formula, symmetry, case, method, remark, result, experiment
GaInTe₅, "Cmc2₁, no. 36", -, r2SCAN+D3(BJ), -, average distance between Ga and its 4 nearest neighbours 2.673 Å, -
HfNiSi₂, "Pmn2₁, no. 31", -, r2SCAN, -, λep 0.320; electron mean free path at 300 K 6.958 nm, -
GaN₂Sc, "R3̄m, no. 166", -, r2SCAN, -, average κL at 300 K 11.59 W/m·K; 300 K lattice thermal conductivity (LTC) transverse to the c axis 12.36 W/m·K; lattice thermal conductivity in the c direction at 300 K 10.04 W/m·K; mean κ_lat of the monoisotopic crystal at T = 300 K 11.65 W/m·K, -
Cl₃F, "Cmc2₁, no. 36", pressurized to 8 GPa, HSE06+D3, -, maximum distance from Cl to its first-shell neighbors 1.967 Å; relative change in volume ΔV/V0 -37.14 %, -
GeSiSn₂, "P6̄m2, no. 187", -, HSE12s, without LO-TO splitting, highest Γ-point phonon frequency 446 cm^-1, -
CaPt₂Y, "Fm3̄m, no. 225", -, HSE06, -, calculated band-gap energy 0.00 eV, -
NOSe₂, "P1̄, no. 2", -, r2SCAN+D3(BJ), -, softest optical mode frequency at q = 0 (negative if unstable) 38.22 cm^-1, -
CdAlPSe, R3m, -, r2SCAN, -, calculated density 4.323 g/cc; ⟨dNN⟩ 2.441 Å; a 4.019 Å; lattice parameter c 20.55 Å; average of the 4 shortest interatomic distances from the Cd site 2.604 Å, -
AgScY₂, "P4/mmm, no. 123", constrained to the MgY₂Sc lattice, r2SCAN, -, D(E) averaged from about 0.2 eV below to about 0.2 eV above EF 1.642 states/eV per atom; average electron speed at the Fermi level 2.066 10⁵ m/s; direction-averaged ωp 3.029 eV; basal-plane Drude plasma energy ħω_p 3.210 eV; c-axis Drude plasma frequency 2.630 eV; direction-averaged ρλ 13.23 10⁻¹⁶ Ω m², -
CuIrTa, "Cmcm, no. 63", -, r2SCAN, -, calculated density 15.96 g/cc; ⟨dNN⟩ 2.563 Å; a 4.224 Å; lattice parameter b 8.744 Å; lattice parameter c 4.920 Å; average of the 15 shortest interatomic distances from the Ta site 2.962 Å, -
CuGa₂La₃, "P4/mmm, no. 123", -, PBEsol, -, D(E) averaged from about 0.4 eV below to about 0.4 eV above EF 0.851 states/eV per atom; largest normal-mode wavenumber at the simulation cell's Brillouin-zone center 155.0 cm^-1, -
CrNY₂, "R3̄m, no. 166", biaxially strained by +3% in the (0001) plane, PBEsol, -, total magnetic moment per atom 0.82 Bohr magnetons per atom, -
Al₂Pt₅Zn, "Cmmm, no. 65", -, rSCAN, doubtful: it includes the strain energy of another functional's geometry, ΔHf -0.84 eV/atom, -
Mo₂S₄Te₂W, "Cm, no. 8", "ε_[010] = +2%, uniaxial", rVV10, without LO-TO splitting, highest Γ-point phonon frequency 400 cm^-1, -
Ba3Se2Te, P-3m1, -, r2SCAN, -, ΔHf -2.29 eV/atom, -
davemaoite (monocalcium silicate), "Pm3̄m, no. 221", biaxially strained by +3% in the (110) plane, HSE06+BSE, -, refractive index at 589 nm including excitonic effects 1.957, unstrained CaSiO3 (phase not stated): refractive index 1.63 (powder)
AgSi₃Sr, "I4mm, no. 107", biaxially strained by +2.4% in the (110) plane, PBEsol+D3(BJ), -, D(E) averaged from about 0.2 eV below to about 0.2 eV above EF 0.226 states/eV per atom; elastic strain energy 8.881 meV/atom; mean in-plane stress (negative in compression) 3.197 GPa, -
C₂Si₂VW₃, "P3m1, no. 156", -, r2SCAN, -, V/N 12.4 Å3/atom, -
AlN₂Sc, "R3̄m, no. 166", -, r2SCAN, -, V/N 9.8 Å3/atom, -
As₂BaCu₂, "P4/mmm, no. 123", -, PBEsol, without LO-TO splitting, highest Γ-point phonon frequency 228 cm^-1, -
AsAt₃, "R3̄, no. 148", -, PBEsol, doubtful: it includes the strain energy of another functional's geometry, ΔHf -0.25 eV/atom, -
HfPtS₆Zr, "P3m1, no. 156", -, HSE06, doubtful: it includes the strain energy of another functional's geometry, ΔHf -1.29 eV/atom, -
TaN, P-62m, -1.6% biaxial strain in the (0001) plane, TM, -, D(E) averaged from about 0.2 eV below to about 0.2 eV above EF 0.091 states/eV per atom; elastic strain energy 13.20 meV/atom; mean in-plane stress (negative in compression) -11.57 GPa, -
Sr2ZnCd3Sn2Si2, C2, on the lattice of Sr2ZnCd3Ge2Si2, r2SCAN, -, ⟨dNN⟩ 2.725 Å; average of the 5 shortest interatomic distances from the Sn site 2.731 Å, -
AsN₂SbV₄, "P6̄m2, no. 187", constrained to the Ti₄N₂AsSb lattice, r2SCAN, -, calculated band-gap energy 0.00 eV, -
AlB2-type vanadium diboride, "P6/mmm, no. 191", "ε = +3% along [0001], all other strain components zero", r2SCAN, without LO-TO splitting, highest Γ-point phonon frequency 933 cm^-1, -
S₂SeZn₃, "P31m, no. 157", -, r2SCAN, -, calculated Eg^dir 2.359 eV, -
CaCu₂Ga₂La, "P3̄m1, no. 164", -, PBEsol, -, D(E) averaged from about 0.2 eV below to about 0.2 eV above EF 0.876 states/eV per atom; direction-averaged ωp 4.556 eV; basal-plane Drude plasma energy ħω_p 4.943 eV; c-axis Drude plasma frequency 3.662 eV; direction-averaged ρλ 11.16 10⁻¹⁶ Ω m²; in-plane ρλ product 10.02 10⁻¹⁶ Ω m², -
Al₂GaIn₃Sb₆, "P31m, no. 157", biaxially strained by +0.75% in the (0001) plane, PBE0-1/3, -, V/N 32.0 Å3/atom, -
CdMg₃Se₄, "Pmm2, no. 25", -, HSE06, -, calculated Eg^dir 2.918 eV, -
Ag₂In₂SSe₄Zn, "Cm, no. 8", -, PBEsol, -, calculated density 5.595 g/cc; ⟨dNN⟩ 2.480 Å; a 21.51 Å; lattice parameter b 4.144 Å; lattice parameter c 5.945 Å; angle between the a and c axes of the conventional cell 105.9 deg, -
BaSiSe3, C2/m, -, HSEsol, -, V/N 27.9 Å3/atom, -